formula, space group, theory, partial DOS of Zr 4d states at EF per eV and Zr atom, partial DOS of Ti 3d states at EF per eV and Ti atom, partial DOS of Ga 4s states at EF per eV and Ga atom, partial DOS of Ga 4p states at EF per eV and Ga atom, partial DOS of C 2p states at EF per eV and C atom
Zr₄Ti₂Ga₃C₃, C2/c, r²SCAN, 0.60, 0.60, 0.024, 0.31, 0.063